compound, space group, system, functional, remark, result, experimental value
SnS2, -, "selenium substituting for sulfur in a sheet, 1 in 24", PBE+D3(BJ), -, theoretical widest gap near the Fermi level 1.500 eV; theoretical gap between filled and empty levels 1.500 eV, -
InP, -, -, r²SCAN, -, lattice constant a 5.905 Å, a = 5.869 Å (cubic)
tetragonal RhCu2, I4/mmm, "(001) face, 21.8 Å film", GGA-PBEsol, -, theoretical band gap 0.00 eV, -
wurtzite BN, -, "(11-20) face, 5.1 Å film", HSE06@PBE, -, theoretical band gap 5.43 eV, "bulk BN (hexagonal, P63/mmc): band gap = 5.95 eV (single crystal, direct)"
FeB-type TiSi, Pnma, "(001) surface, 5.0 Å film", RPBE, -, density of states within about 0.2 eV of the Fermi level 1.193 states/eV per atom, -
rhombohedral GeSnSSe, R3m, "(11-20) face, 6.0 Å film", DFT-LDA, doubtful: it includes the strain energy of another functional's geometry, surface energy 0.57 J/m², -
LaCoSi, -, "(100) surface slab, about 8 Å thick (on the ordered crystal's own axes)", GGA-PBE, -, work function 3.00 eV, -
Heusler TiRu2Al, Fm-3m, "Pt substituting for Ru, 1 in 16", PET-OMAD-S (machine-learned potential), -, substitution energy -1.32 eV, -
tetragonal LaRu2As2, I4/mmm, -, GGA-PBE, -, density of states within about 0.2 eV of the Fermi level 0.496 states/eV per atom, -
rhombohedral GaAl4As3Sb2, R3m, "(11-20) face, 4.2 Å film", GGA-PBEsol, -, mean distance to the nearest neighbour 2.470 Å; distance between the film's outermost nuclei 2.981 Å; shortest distance between two atoms 2.393 Å, -
kyanite (Al2SiO5), -, "germanium substituting for aluminum (site 3 of 4), 1 in 8", PBEsol+D3, doubtful: it includes the strain energy of another functional's geometry, substitution energy 6.16 eV, -
Ga3TeSe2, -, 2D slab, GGA-PBE, -, energy of formation -0.51 eV per atom, -
trigonal In2PSb, P3m1, "(11-20) face, 8.9 Å film", r2SCAN+rVV10, -, electron affinity 3.86 eV, -
orthorhombic Se, Pbam, "(110) face, 14.5 Å film", DFT-LDA, -, theoretical band gap 0.00 eV, bulk Se (hexagonal tellurium structure): band gap = 1.8 eV (298 K)
cubic InN, -, "(110) face, 10.6 Å film", PET-MAD-S 1.6 (machine-learned potential), -, surface energy 1.50 J/m², -
BAs, P63/mmc, "sheet, 4 layers", r²SCAN, -, electron affinity 4.95 eV, -